Simulation summary

[PBEsol] Sn5Pb2Si3 (R3m), on the lattice of Sn5Ge2Si3: mean nearest-neighbour distance = 2.576 Å, mean distance between the lead site and the 4 closest atoms = 2.795 Å
[PET-OMAD-S (machine-learned potential)] MgP2 (I4_122, #98): single-crystal elastic constant C44 = 30.62 GPa, νH = 0.303
[r2SCAN] Mo2GaC (C2/m, #12): volume = 13 A^3/atom
[r2SCAN+rVV10] SnTe2 (P6_3/mmc, #194), on the lattice of TiTe2 (remark: without LO-TO splitting): highest-frequency Γ mode without LO–TO splitting = 127 1/cm
[vdW-DF3-opt2] InAl2NAs2 (P3m1, #156), +3% biaxial strain in the (0001) plane, other dimensions held: strain-induced change in total energy = 19.59 meV/atom, half-trace of the in-plane stress tensor (compression negative) = 4.892 GPa
[r2SCAN] HgZnCdSe3 (Cc): volume = 27 A^3/atom
[r2SCAN] HfZrSi (P4/nmm, #129), on the lattice of HfTiSi: softest optical mode frequency at q = 0 (negative if unstable) = 107.5 1/cm
[r2SCAN] K2Ag2ZrS4 (C222, #21): mean electronic dielectric constant ε∞ = 4.340, static refractive index n(0) averaged over directions = 2.083
[optB88-vdW] Sc2InGaS6 (Pm): bulk modulus = 29 GPa
[PBEsol] Mg3Zn3S5Se (P3m1, #156): softest optical mode frequency at q = 0 (negative if unstable) = 31.02 1/cm, mean electronic dielectric constant ε∞ = 5.222, static refractive index n(0) averaged over directions = 2.285, Δn (ne − no) = -0.050
[PET-OMat-S (machine-learned potential)] LiTlC (F-43m, #216): E_form = 0.8 eV/atom
[PBEsol] Cd4ZnS4Se (R3m), +1.2% biaxial strain in the (0001) plane: strain-induced change in total energy = 2.234 meV/atom, half-trace of the in-plane stress tensor (compression negative) = 1.224 GPa
[PBEsol] Rh3Pt (I4/mmm, #139): intrinsic resistivity at 300 K = 6 uOhm cm
[MACE-MPA-0 (machine-learned potential)] In3BP4 (P-4m2, #115): G_VRH = 27.97 GPa, Hill Young's modulus EH = 74.71 GPa, single-crystal elastic constant C11 = 121.3 GPa, single-crystal elastic constant C12 = 36.42 GPa, single-crystal elastic constant C13 = 66.07 GPa, single-crystal elastic constant C33 = 101.9 GPa
[r2SCAN] ZrVP (P-62m), on the lattice of ZrMoP: electronic density of states near the Fermi level (within about 0.2 eV) = 0.316 states/eV per atom, spin polarization near the Fermi level = -35.07 %, max. atomic spin moment ms = 1.465 μB
[r2SCAN] Ta5Cr (C2/m, #12), +2% uniaxial strain along [001], other dimensions held: softest optical mode frequency at q = 0 (negative if unstable) = 96.34 1/cm
[r2SCAN] Hf2GaN (R3m, #160), at 7.5 GPa: intrinsic resistivity at 300 K = 21 uOhm cm
[LDA] half-Heusler HfIrSb (F-43m, #216): softest optical mode frequency at q = 0 (negative if unstable) = 165.8 1/cm
[BEEF-vdW] SrNiAlGe2 (I4mm, #107): E_form = -0.4 eV/atom
[r2SCAN] YScO3 (Pnma): volume = 12 A^3/atom
[r2SCAN] In2Al2N3P (Cm, #8): volume = 15 A^3/atom
[MACE-MPA-0+D3(BJ) (machine-learned potential)] MgZn5Te6 (P3m1, #156): bulk modulus = 50 GPa
[PBEsol] Sn5Se3Te2 (C2/m): volume = 28 A^3/atom
[LDA] B6P (R-3m, #166), at 10 GPa: volume = 8 A^3/atom